Simulation summary

Calculations on extra O atom at an interstitial site near the amorphous HfO2/amorphous In3GaZn2O8 interface (1.4 Å from interface 2 inside amorphous HfO2, coordinated by 2 Hf + 1 O in the 0 charge state and by 2 Hf + 1 Zn in the -2 state) with DFT (r2SCAN) (remark: one site in one model; a metastable level in HSE06; the defect moves or rebonds away from this site; not converged with the cell's size; the same calculation in HSE06 missed its lab check) yield a (-1/-2) charge transition level above the a-In3GaZn2O8 VBM of 0.42 eV.

Calculations on extra O atom at an interstitial site near the amorphous Al2O3/amorphous In3GaZn2O8 interface (in a-Al2O3, 2.3 Å from interface 1, bonded to 2 O when q = +2 and to 1 Al + 1 In + 1 Zn when q = -2) with DFT (r2SCAN) (remark: one site in one model; one charge is only metastable; the glass itself may hold the carrier; not converged with the cell's size; its depth differs with its charge; the same calculation in HSE06 missed its lab check) yield a (+2/+1) charge transition level above the a-In3GaZn2O8 VBM of -0.15 eV.